compound & space group & case & method & result \\
\hline
CoFeNiPd & No. 47 & ε_[010] = -1.5%, uniaxial & GGA-PBEsol & longest distance from Pd to its first shell of neighbours 2.582 Å; mean transverse strain 0.616 % \\
Nb$_2$Pd$_3$S$_8$ & No. 55 & under biaxial strain of -0.75% in the (001) plane & GGA-PBE & longest distance from Pd to its first shell of neighbours 2.530 Å; strain normal to the (001) plane 0.115 % \\
Ni$_2$PdPtSi$_4$ & No. 6 & under biaxial strain of +2% in the (010) plane & LDA & longest distance from Pd to its first shell of neighbours 2.859 Å; strain normal to the (010) plane -2.536 % \\
PtPdSi2 & P21/m & -3% biaxial strain in the (010) plane & GGA-PBEsol & longest distance from Pd to its first shell of neighbours 2.844 Å; strain normal to the (010) plane 3.668 % \\
PdPtTe$_4$ & No. 12 & under biaxial strain of +1.6% in the (001) plane & GGA-PBEsol & longest distance from Pd to its first shell of neighbours 2.716 Å; strain normal to the (001) plane -1.589 % \\